Simulation summary

Within r2SCAN+rVV10, a gain peak (mostly the O-H stretch of hydrogen-bonded OH bonded to Hf) in the infrared difference spectrum (after less before, reacting groups only, field normal to the surface, 20 cm-1 line width) of the step O-HfBr3* + H2O → O-HfBr2(OH)* + HBr (earlier: HfBr4 binds at O-H and loses Br as HBr) on α-cristobalite SiO2(101) surface with 4.9 single silanol groups per nm² (simulation cell of 1.6 nm²) (remark: such values missed their lab check in r2SCAN+rVV10; the product may have lower forms) is found to have an ω_harm of 3642 1/cm.